[SevenNet-0 (machine-learned potential)] CaMg2Cu4 (space group I4/mcm): compression modulus = 63 GPa